| compound | method | d(Sb-N) for the reacting bond of reactant 1 [Å] | Mayer bond order in reactant 1 of the Sb–N bond involved in the reaction | q_Hirshfeld(Sb) in the first reactant [e] | d(H–N) of the reacting bond in the second reactant [Å] | Mayer bond order of the reacting H-N bond in the second reactant |
|---|---|---|---|---|---|---|
| gas-phase protolysis of the antimony complex Sb(N(CH3)2)3 by N2H4 to give Sb(N(CH3)2)2(NH2NH) + HN(CH3)2 | ωB97X-D3(BJ) | 2.01 | 0.89 | 0.45 | 1.02 | 0.99 |